Crystal	Space group	System	Functional	Energy relative to the unstrained cell [meV/atom]	Uniaxial stress, positive in tension [GPa]
SrTa<sub>2</sub>S<sub>5</sub>O	Cm	-1% uniaxial strain along [001]	PBEsol	0.195	-0.260
stannite Cu2CdGeSe4	I-42m	+1.6% uniaxial strain along [100]	r2SCAN+D3(BJ)-ATM	0.791	0.705